crystal & space group & theory & result & observed \\
\hline
Ba3Ag3InTe6 & Cmc2_1 & r²SCAN+rVV10 shifted to the HSE06 gap & RI (long-wavelength limit) 2.83; high-frequency dielectric constant 8.03; n(589 nm) 3.29; birefringence in the long-wavelength limit 0.049; Δn at 589 nm 0.056; absorption threshold for vertical transitions at α = 1 μm⁻¹ 1.59 eV & - \\
C12H2AgBr2N4 & P-1 & r²SCAN+rVV10 shifted to the HSE06 gap & RI (long-wavelength limit) 2.93; high-frequency dielectric constant 8.56; n(589 nm) 1.73; birefringence in the long-wavelength limit 1.201; Δn at 589 nm 1.694; absorption threshold for vertical transitions at α = 1 μm⁻¹ 0.66 eV & - \\
wurtzite AlAs & P63mc & r²SCAN shifted to the HSE06 gap & RI (long-wavelength limit) 2.85; high-frequency dielectric constant 8.10; n(589 nm) 3.10; birefringence in the long-wavelength limit 0.049; Δn at 589 nm 0.069; absorption threshold for vertical transitions at α = 1 μm⁻¹ 2.98 eV & AlAs (F-43m): refractive index = 3.18 (near the band-gap wavelength); AlAs (zincblende, F-43m): electronic permittivity = 8.16 \\
α-ZnC2O4·2H2O & - & r²SCAN+rVV10 shifted to the HSE06 gap & RI (long-wavelength limit) 1.61; high-frequency dielectric constant 2.59; n(589 nm) 1.62; birefringence in the long-wavelength limit 0.253; Δn at 589 nm 0.269; Abbe number Vd 57 & - \\
CdC10N2H8I2 & Cmmm & r²SCAN+rVV10 shifted to the HSE06 gap & RI (long-wavelength limit) 1.91; high-frequency dielectric constant 3.65; n(589 nm) 1.99; birefringence in the long-wavelength limit 0.266; Δn at 589 nm 0.317; absorption threshold for vertical transitions at α = 1 μm⁻¹ 3.07 eV & - \\
SrCdMnF6 & P42nm & r²SCAN+U shifted to the HSE06 gap & RI (long-wavelength limit) 1.48; high-frequency dielectric constant 2.18; n(589 nm) 1.49; birefringence in the long-wavelength limit 0.023; Δn at 589 nm 0.023; Abbe number Vd 66 & - \\
LiCa3SbO6 & R-3c & r²SCAN shifted to the HSE06 gap & RI (long-wavelength limit) 1.81; high-frequency dielectric constant 3.28; n(589 nm) 1.84; birefringence in the long-wavelength limit 0.005; Δn at 589 nm 0.006; Abbe number Vd 48 & - \\
MnHf(SO4)3 & R3c & r²SCAN+U shifted to the HSE06 gap & RI (long-wavelength limit) 1.59; high-frequency dielectric constant 2.54; n(589 nm) 1.61; birefringence in the long-wavelength limit 0.001; Δn at 589 nm 0.001; Abbe number Vd 55 & - \\